Al1 C1 Nb3 [Cmcm] was studied in r²SCAN, where its G equals 104 GPa and its E equals 266 GPa.
Rb2MgZnF6 [Fm-3m] was studied in r²SCAN, where its G equals 44 GPa and its E equals 112 GPa.
TiRhZn [P-3m1] was studied in r²SCAN, where its G equals 51 GPa and its E equals 139 GPa.
bismuth oxyselenide [I4/mmm] was studied in r2SCAN+rVV10, where its G equals 33 GPa and its E equals 89 GPa. In experiments on Bi2O2Se (I4/mmm), the Young's modulus is 59.9 GPa.